aqueous [Co(C9H6NO)(H2O)4]⁺ (octahedral, quartet, ligand bound by 1 phenolic O and 1 ring N; ligand, in any protonation state: 8-hydroxyquinolinate) was studied in B3LYP-D4/C-PCM with 12 explicit outer waters, where its mean bond length from Co to the ligand's phenolic O equals 2.073 Å, its mean bond length from Co to the ligand's ring N equals 2.109 Å, its mean bond length from Co to water equals 2.170 Å, its number of hydrogen bonds donated to the outer waters equals 8 and its number of hydrogen bonds accepted from the outer waters equals 6.